Simulation summary

Crystal  Space group  Case  Theory  Result
Zr6RuO  P-1  -  r2SCAN  density 7.19 g/cc; decomposition energy (negative if stable) 56 meV atom⁻¹; cohesive energy of the solid 6.30 eV atom⁻¹; Fermi-level density of states 0.47 per eV per atom
trigonal NiGeIrO6  P312  -  r²SCAN+U  density 7.52 g/cc
InZr2TiN5  Pnma  -  r2SCAN  density 5.50 g/cc; decomposition energy (negative if stable) 33 meV atom⁻¹; cohesive energy of the solid 6.08 eV atom⁻¹
Bi6Sb4Se15  P-3  no spin  r²SCAN+rVV10  density 6.20 g/cc; cohesive energy of the solid 3.00 eV atom⁻¹; Fermi-level density of states 0.017 per eV per atom
triclinic AgCu2SbO4  P-1  -  r²SCAN+rVV10  density 6.33 g/cc; decomposition energy (negative if stable) 132 meV atom⁻¹; cohesive energy of the solid 4.07 eV atom⁻¹; Fermi-level density of states 0.12 per eV per atom
rhombohedral Mn2Co4AlSi  R-3m  -  r2SCAN  density 7.50 g/cc; decomposition energy (negative if stable) -9 meV atom⁻¹; cohesive energy of the solid 4.64 eV atom⁻¹; Fermi-level density of states 0.36 per eV per atom
NaCuIn2Te4  I-4  -  r²SCAN+rVV10  density 5.14 g/cc; decomposition energy (negative if stable) 49 meV atom⁻¹; cohesive energy of the solid 3.05 eV atom⁻¹
triclinic ErNi2ScO5  P-1  -  HSE06  density 7.14 g/cc